Calculated properties

- α-AlF₃(011̄2), six-coordinated site, ligand transfer F* + SnCl4 → Cl* + SnFCl3, which hands Cl to a top Al atom (originally bonded to 6 F), 1.92 nm² supercell: r2SCAN+rVV10 length of the newly formed Cl-Al bond in the product 2.14 Å